First-principles data

1. La5Tc2O12 (#12): DFT (r2SCAN) average La Bader charge 2.15 e, average Tc Bader charge 2.12 e, average O Bader charge -1.25 e
2. HfTiGe4 (Amm2): DFT (r2SCAN) shear modulus 77.0 GPa, Young modulus 190 GPa, transverse contraction ratio 0.23, ρ 8.44 g/cc, inverse volume compressibility 116 GPa, Ranganathan–Ostoja-Starzewski anisotropy index 0.18